DFT results

Calculations on Cl-site Br (site 1 of 3) in WCl$_4$ (tungsten tetrachloride) (C2/m) (1-in-24 replacement) with hybrid DFT (HSE06) (remark: doubtful: it includes the strain energy of another functional's geometry) yield a substitutional energy of 0.37 eV. Calculations on HfNbSeSTe$_2$ (P1) with HSE06+D3(BJ) (remark: doubtful: it includes the strain energy of another functional's geometry) yield a formation energy from the elements of -0.99 eV atom⁻¹. With DFT-PBEsol, we obtain for CaFeNiAs$_2$ (I$\bar{4}$m2) (remark: not the ground state) a transverse wave speed c$_T$ in a polycrystalline solid of 2.845 km s⁻¹ and a Debye characteristic temperature from elastic data of 373.0 K. With DFT (r2SCAN), we obtain for a (11$\bar{2}$0)-oriented film of Gd$_2$O$_3$ (gadolinia) (≈7-Å-thick layer) an E$_{vac}$ − E$_{VBM}$ of 4.21 eV. Calculations on a neutral Se vacancy (site 3 of 3) in HgZn$_3$Se$_3$Te (P3m1) (calculated in a cell of 32 atoms) with DFT-PBEsol yield a computed energy gap between occupied and unoccupied states of 0.000 eV. Calculations on CdHg$_3$Zn$_3$Te$_7$ (R3m) with CAM-B3LYP yield a computed maximum gap around the Fermi energy of 2.950 eV and a computed energy gap between occupied and unoccupied states of 2.950 eV. With rVV10, we obtain for U$_2$CuAuSn$_2$ (P$\bar{6}$m2) a density of states N(E) averaged over approximately E$_F$ ± 0.4 eV of 1.410 states/eV per atom, a near-E$_F$ spin polarization of 49.84 % and a max. atomic spin moment m$_s$ of 2.334 μ_B. With DFT-PBEsol, we obtain for a neutral Pb-on-S antisite (site 1 of 5) in Pb8S5Se3 (Pm) (32-atom cell, from the pure elements) an energy of formation of 3.17 eV.